Relaxed structures from a DFT study of the reaction SiH4* → SiH3* + H* on Si-terminated PtSi(011) (axes b < a < c) precovered with 10.1 F per nm²

They can include metastable forms and reference structures, such as a clean host or a free molecule. Learned potentials proposed many of the starting structures, and made any amorphous part.

A slab (F16Pt48Si48), relaxed in rev-vdW-DF2 with the first 48 atoms held:
112
Lattice="13.2958 0 0 -5.9615 11.8844 0 0 0 25" pbc="T T F"
Si 6.135 1.099 6
Si 12.101 1.52 6
Si 1.321 4.07 6
Si 7.286 4.491 6
Si -3.494 7.041 6
Si 2.472 7.462 6
Si 4.988 10.012 6
Si -2.342 10.433 6
Pt 3.877 0.831 6.859
Pt 8.06 2.352 6.859
Pt -0.938 3.802 6.859
Pt 3.245 5.323 6.859
Pt 7.544 6.773 6.859
Pt -1.569 8.294 6.859
Pt 2.729 9.744 6.859
Pt 6.912 11.265 6.859
Pt 10.164 0.376 7.21
Pt 1.167 1.826 7.21
Pt 5.35 3.347 7.21
Pt 9.648 4.797 7.21
Pt 0.535 6.318 7.21
Pt 4.834 7.768 7.21
Pt -4.279 9.289 7.21
Pt 0.019 10.739 7.21
Si 7.906 0.108 8.069
Si 10.422 2.658 8.069
Si 3.091 3.079 8.069
Si 5.607 5.629 8.069
Si -1.723 6.051 8.069
Si 0.793 8.601 8.069
Si 6.758 9.022 8.069
Si -4.021 11.572 8.069
Si 4.608 0.151 9.099
Si 7.124 2.701 9.099
Si -0.206 3.122 9.099
Si 2.31 5.672 9.099
Si 8.275 6.093 9.099
Si -2.505 8.643 9.099
Si 3.461 9.065 9.099
Si 5.977 11.615 9.099
Pt 0.567 0.984 9.958
Pt 4.866 2.433 9.958
Pt 9.049 3.955 9.958
Pt 0.051 5.405 9.958
Pt 4.234 6.926 9.958
Pt 8.533 8.376 9.958
Pt -0.58 9.897 9.958
Pt 3.719 11.347 9.958
Pt 1.518 7.883 10.231
Pt 6.984 0.509 10.333
Pt 11.175 1.951 10.306
Pt 2.157 3.452 10.306
Pt 6.346 4.901 10.252
Pt -2.69 6.443 10.319
Pt 5.81 9.385 10.281
Pt -3.299 10.84 10.3
Si 2.897 1.297 11.122
Si -1.982 4.279 11.067
Si 4.128 4.641 11.133
Si 6.547 7.214 11.088
Si -0.721 7.629 11.107
Si 1.756 10.189 11.089
Si 7.781 10.552 11.093
Si 8.945 1.68 11.173
Si 7.885 4.317 12.198
Si 3.069 7.288 12.171
Si -1.67 10.146 12.179
Si 4.489 10.513 12.241
Si -0.395 1.329 12.284
Si 5.618 1.558 12.293
Si 0.783 4.51 12.27
Si 9.176 7.642 12.316
Pt 0.756 6.781 12.868
Pt 5.159 8.223 12.879
Pt 0.383 11.14 12.9
Pt 10.488 0.878 12.984
Pt 5.526 3.807 13.007
Pt 3.697 0.366 13.116
Pt 1.75 2.425 13.109
Pt -1.197 3.485 13.094
Pt 9.975 5.409 13.064
Pt 7.313 6.476 13.127
Pt 2.584 9.466 13.113
Pt 6.798 10.986 13.132
Pt 7.931 2.159 13.238
Pt 3.058 5.089 13.198
Pt -3.921 9.845 13.222
Pt -1.745 7.972 13.259
Si 1.44 0.23 14.093
Si -1.098 5.753 14.112
Si 4.517 6.618 14.477
Si -0.21 9.473 14.485
Si 3.735 3.043 14.579
Si 9.195 3.758 14.567
Si 10.08 0.231 15.209
F 0.926 8.696 15.334
F 4.341 1.77 15.391
F 5.644 5.901 15.387
Si 8.717 9.082 15.351
F 3.934 10.533 15.437
F 10.352 3.158 15.517
F 8.136 4.327 15.626
F 3.516 7.222 15.572
F 8.823 7.5 15.58
F 7.17 9.419 15.638
F -1.101 10.127 15.644
F 1.169 0.385 15.665
F -0.841 5.531 15.676
F 8.745 0.844 15.861
F 3.39 3.958 15.87
F 11.302 0.622 16.149
F -3.747 9.727 16.535
